the reaction Co(acac)3* → Co(CH3C(O)CHC(CH2)O)(acac)2* + H* on Co(0001), acac: acetylacetonate by RPBE//rev-vdW-DF2 (remark: close to its periodic image, so may depend on the cell's size; the barrier may be far too high, as the path may not begin at the reactant's lowest pose; it probably has a faster way to split) -> TS energy vs. gas-phase reactant 2.81 eV
reaction Ru(C2H5)Cp(CO)2* → Ru(C2H5)Cp(CO)* + CO* on Ru(10-15) precovered with 4.1 C2H5 per nm², A = 1.69 nm² by RPBE//rev-vdW-DF2 (remark: any barrier to entering the layer is left out) -> TS energy vs. gas-phase reactant 1.34 eV
CH3CH(CH3)OH(ads) → CH3C(CH3)OH(ads) + H(ads) on Rh(111) at a F precoverage of 9.9 nm⁻², A = 1.01 nm² by rev-vdW-DF2 (remark: this method missed its lab check on clean surfaces' barriers; the barrier may be too high, as the path starts above the reactants' lowest state; any barrier to entering the layer is left out; only an estimate, as no saddle converged) -> TS energy vs. gas-phase reactant -0.48 eV
the reaction Co(EtCp)2* → Co(EtCp)* + (EtCp)* on Si-terminated CoSi2(111) precovered with 4.7 I per nm², 1.49 nm² cell by RPBE//rev-vdW-DF2 (remark: DFT didn't follow the whole path) -> TS energy vs. gas-phase reactant 2.91 eV
reaction NiCp(NO)* → Ni(cyclo[CCHCHCHCH])(NO)* + H* on Al/Ni-terminated NiAl(110) precovered with 4.3 C2H5 per nm², A = 0.94 nm² by r²SCAN+rVV10//rev-vdW-DF2 (remark: the same calculation in rev-vdW-DF2 missed its lab check on clean surfaces' barriers; the barrier may be too high, as the path starts above the reactants' lowest state; the layer rearranges into a higher form than its reference, and a lower one may exist) -> TS energy vs. gas-phase reactant -0.64 eV, coverage-induced shift of the transition-state energy from its clean-surface value, both relative to the gas phase 0.34 eV
the reaction CH3CH2OH* → CH3CHOH* + H* on Ir(111) precovered with 1.9 (MeCp) per nm², 1.61 nm² cell by rev-vdW-DF2 (remark: this method missed its lab check on clean surfaces' barriers; any barrier to entering the layer is left out) -> TS energy vs. gas-phase reactant 0.02 eV
reaction AlI3* → AlI2* + I* on Al-terminated θ-CuAl2(001) precovered with 2.2 Me-amd per nm², 1.83 nm² cell, Me-amd: N,N'-dimethylacetamidinate by RPBE//rev-vdW-DF2 (remark: the layer has a lower arrangement that the search missed; the layer rearranges into a higher form than its reference, and a lower one may exist) -> TS energy vs. gas-phase reactant -0.02 eV
HCOOH* → HCOO* + H* on Mo(110) already carrying 1.7 × 10¹⁴ C6H6/cm², A = 1.75 nm² by RPBE//rev-vdW-DF2 (remark: any barrier to entering the layer is left out) -> TS energy vs. gas-phase reactant -0.01 eV
reaction SiH3N(CH3)2* → N(CH3)2* + SiH3* on Si-terminated tetragonal MoSi2(112) precovered with 3.6 (Cp) per nm², A = 1.65 nm² by RPBE//rev-vdW-DF2 (remark: the layer rearranges into a higher form than its reference, and a lower one may exist; the search may have missed a lower arrangement of the layer) -> TS energy vs. gas-phase reactant 2.89 eV
elementary step Si2H6* → SiH3SiH2* + H* on the Si termination of tetragonal WSi2(112) at 16.9 nm⁻² F precoverage, A = 1.24 nm² by rev-vdW-DF2 (remark: this method missed its lab check on clean surfaces' barriers; the layer has a lower arrangement that the search missed; the surface itself rearranges; counts from the reactant's rearranged layer; the top may be too high, as its layer is in a higher form than the reactant's; may include a further rebuilding of the surface) -> TS energy vs. gas-phase reactant 1.26 eV
dissociation of adsorbed Al(CH3)2Cl into adsorbed Al(CH3)2 and Cl on the C-covered, Al-terminated Al3Ta(110) surface (8.6 C nm⁻²), A = 1.4 nm² by optB88-vdW//rev-vdW-DF2 (remark: the same calculation in rev-vdW-DF2 missed its lab check on clean surfaces' barriers; the layer has a lower arrangement that the search missed; the surface itself rearranges; may include a further rebuilding of the surface; further bonds break past the saddle) -> TS energy vs. gas-phase reactant -2.52 eV
surface reaction Ti(CH3)Cl3* → TiCl3* + CH3* over Si-terminated C54-phase TiSi2(111) pre-covered by 17.6 Ti atoms per square nanometre, A = 1.36 nm² by optB88-vdW//rev-vdW-DF2 (remark: the same calculation in rev-vdW-DF2 missed its lab check on clean surfaces' barriers) -> TS energy vs. gas-phase reactant -4.78 eV
the reaction Al(N(CH3)2)3* → Al(N(CH3)2)2* + N(CH3)2* on Al/Sc-terminated Al3Sc(111) precovered with 5.4 I per nm², 2.03 nm² cell by r²SCAN+rVV10//rev-vdW-DF2 (remark: the same calculation in rev-vdW-DF2 missed its lab check on clean surfaces' barriers; any barrier to entering the layer is left out) -> TS energy vs. gas-phase reactant 0.20 eV
reaction HF* → F* + H* on Al/Ir-terminated IrAl(110) precovered with 11.7 F per nm², A = 1.02 nm² by rev-vdW-DF2 (remark: this method missed its lab check on clean surfaces' barriers; the layer has a lower arrangement that the search missed; the surface itself rearranges; counts from the reactant's rearranged layer; the top may be too high, as its layer is in a higher form than the reactant's; may include a further rebuilding of the surface; any barrier to entering the layer is left out) -> TS energy vs. gas-phase reactant 0.01 eV
Al(CH3)2F* dissociation into Al(CH3)F* and CH3* on Pt(111) by optB88-vdW//rev-vdW-DF2 (remark: the same calculation in rev-vdW-DF2 missed its lab check; further bonds break past the saddle) -> TS energy vs. gas-phase reactant -2.25 eV
reaction Ni(EtCp)2* → Ni(cyclo[C(CHCH3)CHCHCHCH])(EtCp)* + H* on Ni/Si-terminated NiSi(111) precovered with 2.6 H per nm², A = 1.54 nm² by RPBE//rev-vdW-DF2 (remark: any barrier to entering the layer is left out) -> TS energy vs. gas-phase reactant 0.70 eV
reaction Ti(CH3)Cl3* → TiCl3* + CH3* on Al-terminated γ-TiAl(110) precovered with 3.7 CH3CH(CH2)CH3 per nm², A = 1.37 nm² by optB88-vdW//rev-vdW-DF2 (remark: the same calculation in rev-vdW-DF2 missed its lab check on clean surfaces' barriers; the saddle has no imaginary mode on a rigid slab; the layer rearranges into a higher form than its reference, and a lower one may exist; may include a further rebuilding of the surface; any barrier to entering the layer is left out) -> TS energy vs. gas-phase reactant 0.07 eV
the reaction TiCpCl3* → TiCl3* + (Cp)* on Al-terminated Al3Ti(110) precovered with 2.9 CH3CH(CH2)CH3 per nm², 1.4 nm² cell by rev-vdW-DF2 (remark: this method missed its lab check on clean surfaces' barriers; the barrier may be too high, as the path starts above the reactants' lowest state; the layer rearranges into a higher form than its reference, and a lower one may exist; the search may have missed a lower arrangement of the layer) -> TS energy vs. gas-phase reactant 0.85 eV
reaction Ru(EtCp)2* → Ru(cyclo[C(CHCH3)CHCHCHCH])(EtCp)* + H* on Al-terminated RuAl(100) precovered with 22.3 Ru per nm², A = 1.61 nm² by optB88-vdW//rev-vdW-DF2 (remark: the same calculation in rev-vdW-DF2 missed its lab check on clean surfaces' barriers; the search may have missed a lower arrangement of the layer) -> TS energy vs. gas-phase reactant -5.00 eV
reaction SiHCl3* → SiCl3* + H* on Si-terminated PtSi(011) (axes b < a < c) precovered with 3.8 CH3 per nm², A = 1.58 nm² by RPBE//rev-vdW-DF2 -> TS energy vs. gas-phase reactant 0.50 eV, coverage-induced shift of the transition-state energy from its clean-surface value, both relative to the gas phase -0.07 eV